Calculated properties

DFT (LDA) gives monoclinic Pb₄SSe₂Te (Pm) (remark: doubtful: it includes the strain energy of another functional's geometry) a formation enthalpy of -0.45 eV/atom.